First-principles data

Within harmonic transition-state theory on r2SCAN+rVV10//rev-vdW-DF2, cleavage of hydrogen from surface-bound CH<sub>3</sub>NH<sub>2</sub>, with CH<sub>2</sub>NH<sub>2</sub> and H both staying adsorbed, on tetragonal WSi<sub>2</sub>(112) terminated by silicon (remark: the same calculation in rev-vdW-DF2 missed its lab check on barriers) is found to have a log10 of the forward rate constant in s⁻¹ (200 °C) of -4.7, a log10 of the forward rate constant in s⁻¹ (300 °C) of -1.5, a log10 of the forward rate constant in s⁻¹ (400 °C) of 0.7, a log10 of the backward rate constant in s⁻¹ (300 °C, per site at unit coverages) of -2.1 and a log10 of the reaction probability per collision from the gas (300 °C) of -6.2.